{"compound": "Ru on the Ti site at the (011) twin boundary in C54 TiSi2", "system": "1 solute atom per 1.13 nm², axes chosen with a < b < c", "method": "GGA-PBEsol", "remark": "not checked against measurements", "E_seg,min (from a substitutional site in bulk TiSi2, negative if bound) [eV]": 0.09}